With r2SCAN+SOC, we obtain for Al8In (I4/mmm) (remark: doubtful) a mean density of states in a window of roughly ±0.4 eV centred on E_F of 0.417 states/eV per atom.